Compound & Space group & Functional & Result \\
\hline
Fe2P2Ti & P-3m1, No. 164 & r2SCAN & density 5.45 g/cm^3; formation energy ΔEcp relative to the most competing phases 132 meV per atom; E_coh 4.80 eV per atom; density of states at the Fermi level 0.74 per eV per atom \\
Ag2CsSe2Tl & P-3m1, No. 164 & HSE06 & theoretical band gap Eg 1.0 eV \\
Hf5OsSb2 & I4/mcm, No. 140 & PBE & mean atomic volume 21 Å^3/atom \\
Be2CKN3 & Cmcm, No. 63 & PET-MAD, harmonic (on a structure that the potential relaxed and DFT didn't) & lowest Γ-point optical phonon frequency from a machine-learned potential (negative if imaginary) 33 cm⁻¹; maximum phonon frequency at Γ from a machine-learned interatomic potential (no NAC) 1280 cm⁻¹; minimum phonon frequency over cell-doubling q-points with a machine-learned interatomic potential (negative values denote imaginary frequencies) 15 cm⁻¹; imaginary soft-mode frequency from an ML potential (most negative value, 0 if none) 0 cm⁻¹; MLIP maximum phonon frequency 1418 cm⁻¹; average phonon frequency from a machine-learning interatomic potential 649 cm⁻¹ \\
NiGeAs2O6 & R3 & r2SCAN+rVV10 & compression modulus 52 GPa \\
NiP2Zr & P4/nmm, No. 129 & r2SCAN & mean atomic volume 14 Å^3/atom \\
Fe4MgMoO8 & P-1, No. 2 & r2SCAN+U & density 5.08 g/cm^3 \\
C2CaLiN & P1, No. 1 & PBEsol & net magnetic moment μ 0.0 Bohr magnetons per atom \\